Calculated properties

Li5Cl3Br2 (R-3m, rhombohedral)
functional: PET-MAD-S 1.6+D3(BJ) (machine-learned potential)
formation energy: -2.05 eV per atom

TiSi (Cmmm, orthorhombic)
functional: DFT (PBEsol)
electronic density of states near the Fermi level (within about 0.2 eV): 0.568 states/eV per atom
avg. Fermi velocity v_F: 4.451 10⁵ m/s

fluorite-type In2Pt, Pt_In^{0}, indium-rich, 24 atoms/cell
functional: DFT (PBEsol)
E_f: 2.19 eV

Mo4Se5STe2, nanosheet
functional: PET-OMAD-S (machine-learned potential)
formation energy: -0.61 eV per atom